Computed values

When the reaction COOH* → COH* + O* on Mo(110) is calculated with optB88-vdW//rev-vdW-DF2 (remark: the same calculation in rev-vdW-DF2 missed its lab check), the activation barrier from the adsorbed reactant is 0.29 eV.
When scission of surface-bound CCHCHCHCO into surface-bound CHCHCHC and CO on Rh(211) is calculated with RPBE//rev-vdW-DF2, the activation barrier from the adsorbed reactant is 0.36 eV.
We ran r2SCAN+rVV10//rev-vdW-DF2 on the reaction Ru(cod)(CO)2* → Ru(CO)2* + cod* on Ru(0001) (cod: 1,5-cyclooctadiene) (remark: the same calculation in rev-vdW-DF2 missed its lab check; a much lower path may exist; DFT didn't follow the whole path; the saddle is mainly another motion than the bond's breaking) and found that its activation barrier from the adsorbed reactant is 1.86 eV.